First-principles data

W2CrMoO12 [Imm2, No. 44] was studied in PBE+U (remark: doubtful: it includes the strain energy of another functional's geometry), where its formation energy referenced to the Imma phases of WMoO6 and WCrO6 equals 8.459 meV per atom.